HfCuLiBr₆ (R3, rhombohedral), [1-100], [0001] shear strain component = +1.5% by rVV10 -> computed bandgap energy 1.77 eV
AlGa₂ZnCa (F222, orthorhombic) by DFT-HSE06 -> computed bandgap energy 0.00 eV
Al₂Ir₅La (I4/mmm, tetragonal) by SCAN -> computed bandgap energy 0.00 eV
MgCuPdAu (Pmmm) by DFT (LDA) -> computed bandgap energy 0.00 eV
TiW₄Ta₂ (R-3m, rhombohedral) by DFT (LDA) -> computed bandgap energy 0.00 eV
SnBe₂SiP₄ (I-4, tetragonal), under biaxial strain of +3% in the (001) plane, other dimensions fixed by DFT-HSE06 -> computed bandgap energy 1.80 eV
NaClF (I4/mmm) by B1WC -> computed bandgap energy 3.47 eV
AlGaIn₂Sb₂As₂ (P1, triclinic) by DFT-HSE06 -> computed bandgap energy 0.88 eV
SnZnPdSc (F-43m, cubic) by MS-PBEl -> computed bandgap energy 0.00 eV
CuPt₂B (P-3m1, trigonal) by HSE12s (remark: doubtful: it relaxed to a cell whose proportions differ from the given one's by over 8%) -> computed bandgap energy 0.00 eV
Al₃PAs₂ (Pmm2, orthorhombic) by DFT-r2SCAN -> computed bandgap energy 1.59 eV
Ni3N (P6322), +1.2% biaxial strain in the (10-10) plane by r2SCAN+rVV10 -> computed bandgap energy 0.00 eV
Se₄O₉ (R-3, rhombohedral), -3% isotropic strain within the (0001) plane by DD-PBE0 -> computed bandgap energy 3.34 eV
Ag2Ga2S3Se (R3m), on the lattice of In2Ga2S3Se by BEEF-vdW -> computed bandgap energy 0.00 eV
TiWPtAl3 (Amm2), -3% uniaxial strain along [010], other dimensions held by DFT-HSE06 -> computed bandgap energy 0.00 eV
RhCuMo₂ (I4/mmm, tetragonal) by DFT-HSE06 -> computed bandgap energy 0.00 eV
SrBaS₂O₈ (R-3, rhombohedral), using the BaSrSe₂O₈ cell parameters by HISS+SOC -> computed bandgap energy 8.48 eV
Sc₂PO (R-3m, rhombohedral) by DFT-HSE06 -> computed bandgap energy 0.00 eV
Rh₄Zr₄Zn₃Mg (I4mm, tetragonal), under uniaxial strain of -1.6% in the [001] direction by DFT-PBEsol -> computed bandgap energy 0.00 eV
ordered MgSb₀.₂₅As₁.₇₅ (P1, triclinic) by DFT-HSE06 -> computed bandgap energy 1.56 eV
SbNO (P3₂, trigonal) by DFT-HSE06 -> computed bandgap energy 2.27 eV
Rh₅Ag₂ (I4/mmm, tetragonal), under uniaxial strain of +3% in the [001] direction by DFT-HSE06 -> computed bandgap energy 0.00 eV
Mg3Zn2Te5 (I-4m2), +0.75% uniaxial strain along [001] by DFT-PBEsol -> computed bandgap energy 1.64 eV
Ru₅TaSi₄ (P4/mmm, tetragonal), +0.75% isotropic strain within the (110) plane by DFT-HSE06 -> computed bandgap energy 0.00 eV
AlSc₆N₇ (R-3, rhombohedral) by GW (G0W0@HSE06) -> computed bandgap energy 1.36 eV
Nb₂Ca₄O₉ (P6₃/m, hexagonal) by DFT-HSE06 -> computed bandgap energy 5.61 eV
SnSc₂N₃ (Immm, orthorhombic) by DFT-HSE06 -> computed bandgap energy 0.00 eV
Ti₂Hf₂AsSb (I4mm, tetragonal) by HSE03 -> computed bandgap energy 0.00 eV
YMgAl (Imma) by DFT-r2SCAN -> computed bandgap energy 0.00 eV
K₂SO₃ (P-3m1, trigonal) by RS-DDH -> computed bandgap energy 8.48 eV
Mg2ZnO3 (Cc), +2.4% biaxial strain in the (001) plane by DFT-HSE06 -> computed bandgap energy 3.90 eV
ZnMg₂Pd₉ (P-3m1, trigonal) by DFT-PBEsol -> computed bandgap energy 0.00 eV